First-principles data

rev-vdW-DF2 predicts that Ru(cyclo[C(CH2CH3)CCHCHCH])(EtCp) adsorbed on Ru(10-15) has a shortest Ru_ads–Ru_surf distance of 2.54 Å, a d(C_ads–Ru_surf), shortest of 2.15 Å, a maximum C–C bond distance in the adsorbate of 1.54 Å and a r_max(Ru–C), adsorbate-internal bonds of 2.23 Å.